With RPBE//r²SCAN+rVV10, we obtain for the reaction GeH4(g) + Cl* → H* + GeH3Cl(g) (exchange with a surface group; the two bonds swap partners) at a surface Si atom on Cl-covered Si(001)-2×1, strained by −3.0% in its plane (2.22 nm² cell) (remark: not checked against measurements) an activation energy with respect to the adsorbed reactant of 2.24 eV, a transition-state energy relative to the separated reactants of 2.32 eV and a ΔE‡_rev (adsorbed products) of 1.07 eV.
Calculations on the ligand transfer F* + Zn(CH3)2 → CH3* + ZnF(CH3), which hands CH3 to a top Si atom (originally bonded to 3 O and 1 F) on α-cristobalite SiO₂(101) with an F coverage of 4.9 nm⁻² (1.63 nm² supercell) with ωB97M-V//r²SCAN+rVV10 (remark: r2SCAN+rVV10 missed its lab check on barriers) yield a reaction barrier with respect to the adsorbed reactant of 1.27 eV, a transition-state energy relative to the separated reactants of 0.91 eV, a barrier for the reverse step, starting from the adsorbed products of 1.16 eV and an overall barrier including desorption (largest rise from any state to a later one) of 1.27 eV.